Simulation summary

[G0W0@ωB97X-D3(BJ)//ωB97X-D3(BJ)] gaseous GaCl(NH2), name: amidochlorogallium (remark: not checked against measurements): binding energy of occupied level 13 (counted from the highest, with levels of like energy grouped) = 26.9 eV, binding energy of occupied level 14 (counted from the highest, with levels of like energy grouped) = 27.4 eV
[G0W0@ωB97X-D3(BJ)//ωB97X-D3(BJ)] gaseous Rh(EtCp)(C2H4), name: (ethylcyclopentadienyl)(ethylene)rhodium (remark: not checked against measurements): binding energy of occupied level 13 (counted from the highest, with levels of like energy grouped) = 14.7 eV, binding energy of occupied level 14 (counted from the highest, with levels of like energy grouped) = 15.3 eV, binding energy of occupied level 15 (counted from the highest, with levels of like energy grouped) = 16.9 eV, binding energy of occupied level 16 (counted from the highest, with levels of like energy grouped) = 17.9 eV, binding energy of occupied level 17 (counted from the highest, with levels of like energy grouped) = 18.7 eV, binding energy of occupied level 18 (counted from the highest, with levels of like energy grouped) = 20.4 eV